Computed values

CoNi3Cu4 [R3m], (11-20) surface, 4.9 Å film by DFT-r2SCAN => mean distance to the nearest neighbour 2.387 Å, distance between the film's outermost nuclei 3.634 Å, shortest distance between two atoms 2.356 Å
tetragonal TiZnIn2 [P4/mmm], titanium-site manganese, x_Mn = 25% by r2SCAN+SOC => density of states within about 0.4 eV of the Fermi level 0.401 states/eV per atom, net spin moment of the cell 4.698 μB, largest spin moment on one atom 3.922 μB, largest orbital moment on one atom, in size 0.024 μB
trigonal strontium metatantalate [P-31m], (10-11) surface plane, 10.4 Å thick film by HSEsol+SOC => ionization energy 8.22 eV
trigonal Au5CuSn6 [P-31m], (11-20) surface plane, 7.4 Å thick film by DFT-HSE06 => calculated band gap 0.00 eV